Simulation summary

| compound | system | theory | remark | transition level above valence band of bixbyite In2O3 (+6/+5) [eV] |
|---|---|---|---|---|
| near-interfacial N-on-O defect (H added) in Al2O3 (amorphous) on In2O3(001) (bixbyite) | 7.2 Å into the bixbyite In2O3 from interface 1 | TASK | one site in one model; one charge is only metastable; the passivant doesn't stay bonded at the defect; a nearby site is lower; a lower state of another sort isn't counted; includes a wider rearrangement of the stack; an unsure charge correction; its depth differs with its charge; the same calculation in HSE06 missed its lab check | -0.08 |